First-principles data

An In atom (bonded to 6 O; 3.28 Å from the defect) at an O vacancy holding two H (charge +2; as one H on metal and a hydroxyl; the missing O was bonded to 1 In, 1 Ga and 2 Zn; nearest metals Ga at 1.8 Å, Zn at 2.1 Å, In at 2.3 Å, Zn at 2.5 Å and Zn at 3.3 Å) in amorphous InGaZnO4 cooled from the melt at 270 K/ps was studied in HSE06 on r2SCAN geometries (remark: such values missed their lab check, which had only other elements; a learned potential made the glass), where its C_Q(¹¹⁵In) equals -156 MHz.